Computed values

| compound | case | method | remark | result |
|---|---|---|---|---|
| solid Co(cod)(C5H5) | molecular crystal, space group P21/c, 4 formula units per primitive cell | PBE0-D4//rev-vdW-DF2 | the same calculation in rev-vdW-DF2 missed its lab check on differences between like compounds | E_sub (no ZPE or thermal corrections) 89.7 kJ mol⁻¹; heat of sublimation at 298 K 84.1 kJ mol⁻¹; D4 contribution to ΔE_sub (static) 99.1 kJ mol⁻¹ |
| solid In(dmap)2(Me) | molecular crystal, space group P-1, 2 formula units per primitive cell, hypothetical packing copied from the Ga analogue | rev-vdW-DF2 | this method missed its lab check on differences between like compounds; this functional's sublimation energies depend on the pseudopotentials | E_sub (no ZPE or thermal corrections) 107.9 kJ mol⁻¹; enthalpy of sublimation at 298 K, estimated as the static sublimation energy minus 2RT 102.9 kJ mol⁻¹; negative of the intermolecular lattice energy 111.2 kJ mol⁻¹; energy change on relaxing an isolated molecule from its crystal geometry -3.3 kJ mol⁻¹ |
| solid Ru(C5H4Me)(CO)2Cl | molecular crystal, space group P21/c, 4 formula units per primitive cell | PBE0-D4//rev-vdW-DF2 | the same calculation in rev-vdW-DF2 missed its lab check on differences between like compounds | E_sub (no ZPE or thermal corrections) 97.9 kJ mol⁻¹; heat of sublimation at 298 K 92.6 kJ mol⁻¹; D4 contribution to ΔE_sub (static) 76.3 kJ mol⁻¹ |
| solid Fe(C5Me5)2 | molecular crystal, space group Cmce, 2 formula units per primitive cell | r²SCAN+rVV10//rev-vdW-DF2 | the same calculation in rev-vdW-DF2 missed its lab check on differences between like compounds | E_sub (no ZPE or thermal corrections) 119.5 kJ mol⁻¹; heat of sublimation at 298 K 115.5 kJ mol⁻¹ |
| solid Sc(C7H9O2)3 (C7H9O2 has SMILES CC(=O)C1=C([O-])CCC1) | molecular crystal, space group P21/c, 4 formula units per primitive cell, hypothetical packing copied from the Al analogue | r²SCAN-D4//rev-vdW-DF2 | the same calculation in rev-vdW-DF2 missed its lab check on differences between like compounds | E_sub (no ZPE or thermal corrections) 174.5 kJ mol⁻¹; enthalpy of sublimation at 298 K, estimated as the static sublimation energy minus 2RT 169.5 kJ mol⁻¹; D4 contribution to ΔE_sub (static) 104.3 kJ mol⁻¹ |
| the sublimation Os2(C5HF6N2)2(CO)6(s) → Os2(C5HF6N2)2(CO)6(g) (C5HF6N2 has SMILES FC(F)(F)c1cc(C(F)(F)F)[n-]n1) | molecular crystal, space group P-421m, 2 formula units per primitive cell | PBE0-D4//rev-vdW-DF2 | the same calculation in rev-vdW-DF2 missed its lab check on differences between like compounds | E_sub (no ZPE or thermal corrections) 117.9 kJ mol⁻¹; heat of sublimation at 298 K 113.2 kJ mol⁻¹; D4 contribution to ΔE_sub (static) 137.9 kJ mol⁻¹ |
| Al(C7H13N)Cl2H in the solid state (where C7H13N has the SMILES string C1CN2CCC1CC2) | molecular crystal, space group P21/c, hypothetical packing copied from the Ga analogue | r²SCAN-D4//rev-vdW-DF2 | the same calculation in rev-vdW-DF2 missed its lab check on differences between like compounds | E_sub (no ZPE or thermal corrections) 99.3 kJ mol⁻¹; heat of sublimation at 298 K 94.7 kJ mol⁻¹; D4 contribution to ΔE_sub (static) 49.3 kJ mol⁻¹ |
| solid Cu(C10H19N2)2 (C10H19N2 has SMILES C[N-]C(C)=CC(C)=NCC(C)C) | molecular crystal, space group C2/c, 2 formula units per primitive cell | r²SCAN-D4//rev-vdW-DF2 | the same calculation in rev-vdW-DF2 missed its lab check on differences between like compounds | E_sub (no ZPE or thermal corrections) 124.1 kJ mol⁻¹; enthalpy of sublimation at 298 K, estimated as the static sublimation energy minus 2RT 119.1 kJ mol⁻¹; D4 contribution to ΔE_sub (static) 85.4 kJ mol⁻¹ |
| solid C3H9B (SMILES CB(C)C) | molecular crystal, space group C2/c, 4 formula units per primitive cell | PBE0-D4//rev-vdW-DF2 | the same calculation in rev-vdW-DF2 missed its lab check on differences between like compounds; the volume may be wrong, to judge by measurements | E_sub (no ZPE or thermal corrections) 31.2 kJ mol⁻¹; heat of sublimation at 298 K 25.9 kJ mol⁻¹; D4 contribution to ΔE_sub (static) 35.6 kJ mol⁻¹ |
| 1/2 Ga2I6(s) → GaI3(g) | molecular crystal, space group P21/c, 2 formula units per primitive cell | r²SCAN+rVV10//rev-vdW-DF2 | the same calculation in rev-vdW-DF2 missed its lab check on differences between like compounds | E_sub (no ZPE or thermal corrections) 99.4 kJ mol⁻¹; heat of sublimation at 298 K 94.5 kJ mol⁻¹ |
| solid Ba(C11H21N2)2 (C11H21N2 has SMILES CC(=CC(C)=NC(C)C)[N-]C(C)C) | molecular crystal, space group C2/c, 2 formula units per primitive cell, hypothetical packing copied from the Sr analogue | r²SCAN+rVV10//rev-vdW-DF2 | the same calculation in rev-vdW-DF2 missed its lab check on differences between like compounds | E_sub (no ZPE or thermal corrections) 154.1 kJ mol⁻¹; enthalpy of sublimation at 298 K, estimated as the static sublimation energy minus 2RT 149.2 kJ mol⁻¹ |
| the sublimation 1/2 Ga2(C6H14NO)2(Me)4(s) → GaC8H20NO(g) (C6H14NO has SMILES CNCC(C)(C)C[O-]) | molecular crystal, space group P21/c, 2 formula units per primitive cell, hypothetical packing copied from the Al analogue | r²SCAN+rVV10//rev-vdW-DF2 | the same calculation in rev-vdW-DF2 missed its lab check on differences between like compounds | E_sub (no ZPE or thermal corrections) 114.6 kJ mol⁻¹; enthalpy of sublimation at 298 K, estimated as the static sublimation energy minus 2RT 109.7 kJ mol⁻¹ |
| sublimation of crystalline Mo4F20 as intact molecules | molecular crystal, space group C2/m, 1 formula unit per primitive cell | rev-vdW-DF2 | this method missed its lab check on differences between like compounds; this functional's sublimation energies depend on the pseudopotentials | E_sub (no ZPE or thermal corrections) 89.6 kJ mol⁻¹; heat of sublimation at 298 K 84.6 kJ mol⁻¹; negative of the intermolecular lattice energy 108.9 kJ mol⁻¹; energy change on relaxing an isolated molecule from its crystal geometry -19.2 kJ mol⁻¹ |
| solid Ca(hmds)2(tmeda) | molecular crystal, space group C2/c, 2 formula units per primitive cell, hypothetical packing copied from the Sr analogue | rev-vdW-DF2 | this method missed its lab check on differences between like compounds; this functional's sublimation energies depend on the pseudopotentials | E_sub (no ZPE or thermal corrections) 160.3 kJ mol⁻¹; enthalpy of sublimation at 298 K, estimated as the static sublimation energy minus 2RT 155.3 kJ mol⁻¹; negative of the intermolecular lattice energy 168.3 kJ mol⁻¹; energy change on relaxing an isolated molecule from its crystal geometry -8.1 kJ mol⁻¹ |
| solid Ga(C2H6Se)Cl3 (C2H6Se has SMILES C[Se]C) | molecular crystal, space group Pbcm, 4 formula units per primitive cell | PBE0-D4//rev-vdW-DF2 | the same calculation in rev-vdW-DF2 missed its lab check on differences between like compounds | E_sub (no ZPE or thermal corrections) 106.1 kJ mol⁻¹; heat of sublimation at 298 K 100.6 kJ mol⁻¹; D4 contribution to ΔE_sub (static) 86.0 kJ mol⁻¹ |
| solid Co(C9H15O2)3 (C9H15O2 has SMILES CCCCC(C(C)=O)=C(C)[O-]) | molecular crystal, space group P-1, 2 formula units per primitive cell | r²SCAN-D4//rev-vdW-DF2 | the same calculation in rev-vdW-DF2 missed its lab check on differences between like compounds | E_sub (no ZPE or thermal corrections) 182.2 kJ mol⁻¹; heat of sublimation at 298 K 177.7 kJ mol⁻¹; D4 contribution to ΔE_sub (static) 118.5 kJ mol⁻¹ |
| solid Ru(C5Me5)(C6H5BN) (C6H5BN has SMILES N#CB1C=CC=C[CH-]1) | molecular crystal, space group P21/c, 4 formula units per primitive cell | rev-vdW-DF2 | this method missed its lab check on differences between like compounds; this functional's sublimation energies depend on the pseudopotentials | E_sub (no ZPE or thermal corrections) 131.6 kJ mol⁻¹; enthalpy of sublimation at 298 K, estimated as the static sublimation energy minus 2RT 126.6 kJ mol⁻¹; negative of the intermolecular lattice energy 138.0 kJ mol⁻¹; energy change on relaxing an isolated molecule from its crystal geometry -6.4 kJ mol⁻¹ |
| the sublimation 1/2 Zn2(C10H24N3O)2(Me)2(s) → ZnC11H27N3O(g) (C10H24N3O has SMILES CN(C)CC([O-])(CN(C)C)CN(C)C) | molecular crystal, space group P21/c, 2 formula units per primitive cell | r²SCAN+rVV10//rev-vdW-DF2 | the same calculation in rev-vdW-DF2 missed its lab check on differences between like compounds | E_sub (no ZPE or thermal corrections) 170.6 kJ mol⁻¹; heat of sublimation at 298 K 165.2 kJ mol⁻¹ |
| solid Zr(C16H22Si)Cl2 (C16H22Si has SMILES CC(C)(C)c1c[cH-]c([Si](C)(C)c2ccc[cH-]2)c1) | molecular crystal, space group P21/c, 4 formula units per primitive cell, an ordered model of a disordered crystal | rev-vdW-DF2 | this method missed its lab check on differences between like compounds; this functional's sublimation energies depend on the pseudopotentials | E_sub (no ZPE or thermal corrections) 129.7 kJ mol⁻¹; enthalpy of sublimation at 298 K, estimated as the static sublimation energy minus 2RT 124.8 kJ mol⁻¹; negative of the intermolecular lattice energy 135.5 kJ mol⁻¹; energy change on relaxing an isolated molecule from its crystal geometry -5.8 kJ mol⁻¹ |
| Ga(C5H11N)Cl3 in the solid state (where C5H11N has the SMILES string C1CCNCC1) | molecular crystal, space group P-1, 2 formula units per primitive cell | r²SCAN-D4//rev-vdW-DF2 | the same calculation in rev-vdW-DF2 missed its lab check on differences between like compounds | E_sub (no ZPE or thermal corrections) 107.9 kJ mol⁻¹; heat of sublimation at 298 K 103.6 kJ mol⁻¹; D4 contribution to ΔE_sub (static) 47.4 kJ mol⁻¹ |
| sublimation of crystalline BeCl2 as intact molecules | chain structure, space group Ibam, 2 formula units per primitive cell | r²SCAN-D4//rev-vdW-DF2 | the same calculation in rev-vdW-DF2 missed its lab check on differences between like compounds | E_sub (no ZPE or thermal corrections) 129.0 kJ mol⁻¹; heat of sublimation at 298 K 126.0 kJ mol⁻¹; D4 contribution to ΔE_sub (static) 17.5 kJ mol⁻¹ |
| solid Sr(C9H10BN6)2 (C9H10BN6 has SMILES c1cnn([BH-](n2cccn2)n2cccn2)c1) | molecular crystal, space group P21/c, 4 formula units per primitive cell | PBE0-D4//rev-vdW-DF2 | the same calculation in rev-vdW-DF2 missed its lab check on differences between like compounds | E_sub (no ZPE or thermal corrections) 157.9 kJ mol⁻¹; enthalpy of sublimation at 298 K, estimated as the static sublimation energy minus 2RT 152.9 kJ mol⁻¹; D4 contribution to ΔE_sub (static) 167.1 kJ mol⁻¹ |
| sublimation Zn2(C10H24N3O)2(Et)2(s) → Zn2(C10H24N3O)2(Et)2(g) (C10H24N3O has SMILES CN(C)CC([O-])(CN(C)C)CN(C)C) | molecular crystal, space group P-1, 1 formula unit per primitive cell | PBE0-D4//rev-vdW-DF2 | the same calculation in rev-vdW-DF2 missed its lab check on differences between like compounds | E_sub (no ZPE or thermal corrections) 140.4 kJ mol⁻¹; heat of sublimation at 298 K 137.4 kJ mol⁻¹; D4 contribution to ΔE_sub (static) 161.9 kJ mol⁻¹ |
| the sublimation 1/2 Zn2(C10H12NO)2(Et)2(s) → ZnC12H17NO(g) (C10H12NO has SMILES CC(C)N=c1cccccc1[O-]) | molecular crystal, space group P-1, 1 formula unit per primitive cell | r²SCAN-D4//rev-vdW-DF2 | the same calculation in rev-vdW-DF2 missed its lab check on differences between like compounds | E_sub (no ZPE or thermal corrections) 121.0 kJ mol⁻¹; enthalpy of sublimation at 298 K, estimated as the static sublimation energy minus 2RT 116.0 kJ mol⁻¹ |